Calculated properties

At the r²SCAN+rVV10 level, monoclinic KScI4 (potassium scandium iodide) (#15) shows a ⟨V_Bader⟩(K) of 22.6 Å^3, a ⟨V_Bader⟩(Sc) of 11.4 Å^3 and a ⟨V_Bader⟩(I) of 51.0 Å^3.

According to DFT-r2SCAN, Mg2RhAu6 (C2/m) has a ⟨V_Bader⟩(Mg) of 5.5 Å^3, a ⟨V_Bader⟩(Rh) of 18.3 Å^3 and a ⟨V_Bader⟩(Au) of 20.4 Å^3.

At the DFT-r2SCAN level, hexagonal Mg-Rh-Sn compound MgRhSn (#189) shows a ⟨V_Bader⟩(Mg) of 5.9 Å^3, a ⟨V_Bader⟩(Rh) of 25.2 Å^3 and a ⟨V_Bader⟩(Sn) of 22.9 Å^3.

According to DFT-r2SCAN, monoclinic Gd-Co-Ni compound Gd3CoNi (#12) has a ⟨V_Bader⟩(Gd) of 23.4 Å^3, a ⟨V_Bader⟩(Co) of 25.1 Å^3 and a ⟨V_Bader⟩(Ni) of 21.2 Å^3.

According to DFT-r2SCAN, tetragonal YbNi4P2 (ytterbium nickel phosphide) (#136) has a ⟨V_Bader⟩(Yb) of 13.3 Å^3, a ⟨V_Bader⟩(Ni) of 11.1 Å^3 and a ⟨V_Bader⟩(P) of 15.0 Å^3.

According to r²SCAN+rVV10, orthorhombic La-Ru-Bi compound La5RuBi2 (#62) has a ⟨V_Bader⟩(La) of 27.1 Å^3, a ⟨V_Bader⟩(Ru) of 32.7 Å^3 and a ⟨V_Bader⟩(Bi) of 42.7 Å^3.

At the r²SCAN+rVV10 level, tetragonal Ba2IrPtN (barium iridium platinum nitride) (#123) shows a ⟨V_Bader⟩(Ba) of 24.5 Å^3, a ⟨V_Bader⟩(Ir) of 25.3 Å^3, a ⟨V_Bader⟩(Pt) of 34.1 Å^3 and a ⟨V_Bader⟩(N) of 11.8 Å^3.

At the DFT-r2SCAN level, orthorhombic CuNi2S4 (copper nickel sulfide) (#65) shows a ⟨V_Bader⟩(Cu) of 12.9 Å^3, a ⟨V_Bader⟩(Ni) of 9.4 Å^3 and a ⟨V_Bader⟩(S) of 19.3 Å^3.

According to DFT-r2SCAN, monoclinic Au-In-Ga compound Au2InGa (#11) has a ⟨V_Bader⟩(Au) of 22.8 Å^3, a ⟨V_Bader⟩(In) of 18.6 Å^3 and a ⟨V_Bader⟩(Ga) of 14.2 Å^3.

According to r²SCAN+rVV10, rhombohedral Ag3Sn3Se8 (silver tin selenide) (#166) has a ⟨V_Bader⟩(Ag) of 21.7 Å^3, a ⟨V_Bader⟩(Sn) of 17.4 Å^3 and a ⟨V_Bader⟩(Se) of 29.7 Å^3.

At the DFT-r2SCAN level, RbPb2F5 (Immm) shows a ⟨V_Bader⟩(Rb) of 26.1 Å^3, a ⟨V_Bader⟩(Pb) of 21.2 Å^3 and a ⟨V_Bader⟩(F) of 16.2 Å^3.

At the r²SCAN+U level, tetragonal WCdSbO6 (#102) shows a ⟨V_Bader⟩(Cd) of 13.4 Å^3, a ⟨V_Bader⟩(W) of 9.9 Å^3, a ⟨V_Bader⟩(Sb) of 9.3 Å^3 and a ⟨V_Bader⟩(O) of 12.8 Å^3.

At the r²SCAN+rVV10 level, triclinic C11H13NO4 (#2) shows a ⟨V_Bader⟩(C) of 8.7 Å^3, a ⟨V_Bader⟩(H) of 5.9 Å^3, a ⟨V_Bader⟩(O) of 15.6 Å^3 and a ⟨V_Bader⟩(N) of 13.0 Å^3.

According to r²SCAN+rVV10, C10H10Br2Cl4CuN2 (C2/c) has a ⟨V_Bader⟩(N) of 12.9 Å^3, a ⟨V_Bader⟩(H) of 5.1 Å^3, a ⟨V_Bader⟩(Cu) of 12.9 Å^3, a ⟨V_Bader⟩(C) of 10.6 Å^3, a ⟨V_Bader⟩(Br) of 35.5 Å^3 and a ⟨V_Bader⟩(Cl) of 32.6 Å^3.

At the r²SCAN+U level, monoclinic Na2BiMoF8 (sodium bismuth molybdenum fluoride) (#10) shows a ⟨V_Bader⟩(Na) of 8.1 Å^3, a ⟨V_Bader⟩(Bi) of 16.7 Å^3, a ⟨V_Bader⟩(Mo) of 12.9 Å^3 and a ⟨V_Bader⟩(F) of 14.4 Å^3.

At the DFT-r2SCAN level, orthorhombic Hf-Zr compound Hf3Zr13 (#38) shows a ⟨V_Bader⟩(Hf) of 25.8 Å^3 and a ⟨V_Bader⟩(Zr) of 22.7 Å^3.

At the r²SCAN+U level, monoclinic Fe2Cu2Y4Sr2O13 (#15) shows a ⟨V_Bader⟩(Sr) of 16.4 Å^3, a ⟨V_Bader⟩(Y) of 12.2 Å^3, a ⟨V_Bader⟩(Cu) of 9.9 Å^3, a ⟨V_Bader⟩(Fe) of 8.4 Å^3 and a ⟨V_Bader⟩(O) of 13.5 Å^3.

According to r²SCAN+rVV10, triclinic Nd(NO3)3·6H2O (#2) has a ⟨V_Bader⟩(N) of 5.7 Å^3, a ⟨V_Bader⟩(H) of 1.8 Å^3, a ⟨V_Bader⟩(Nd) of 15.5 Å^3 and a ⟨V_Bader⟩(O) of 16.0 Å^3.

At the r²SCAN+rVV10 level, C32H34B2N4O4 (P-1) shows a ⟨V_Bader⟩(C) of 10.0 Å^3, a ⟨V_Bader⟩(H) of 6.4 Å^3, a ⟨V_Bader⟩(B) of 2.0 Å^3, a ⟨V_Bader⟩(O) of 19.4 Å^3 and a ⟨V_Bader⟩(N) of 14.7 Å^3.

At the r²SCAN+U+rVV10 level, cubic Ra2NiCl6 (radium nickel chloride) (#225) shows a ⟨V_Bader⟩(Ra) of 29.4 Å^3, a ⟨V_Bader⟩(Ni) of 9.6 Å^3 and a ⟨V_Bader⟩(Cl) of 26.4 Å^3.

At the r²SCAN+rVV10 level, KLiSr2I6 (R3) shows a ⟨V_Bader⟩(K) of 21.9 Å^3, a ⟨V_Bader⟩(Li) of 4.5 Å^3, a ⟨V_Bader⟩(Sr) of 20.9 Å^3 and a ⟨V_Bader⟩(I) of 57.7 Å^3.

According to r²SCAN+rVV10, rhombohedral K3CePu3Se8 (potassium cerium plutonium selenide) (#166) has a ⟨V_Bader⟩(K) of 22.1 Å^3, a ⟨V_Bader⟩(Ce) of 20.2 Å^3, a ⟨V_Bader⟩(Pu) of 21.4 Å^3 and a ⟨V_Bader⟩(Se) of 39.5 Å^3.

According to DFT-r2SCAN, NbW5Mo2 (I4/mmm) has a ⟨V_Bader⟩(Nb) of 13.3 Å^3, a ⟨V_Bader⟩(W) of 16.9 Å^3 and a ⟨V_Bader⟩(Mo) of 15.2 Å^3.

At the DFT-r2SCAN level, ScFe5Ga7 (Imm2) shows a ⟨V_Bader⟩(Sc) of 11.5 Å^3, a ⟨V_Bader⟩(Fe) of 12.8 Å^3 and a ⟨V_Bader⟩(Ga) of 15.6 Å^3.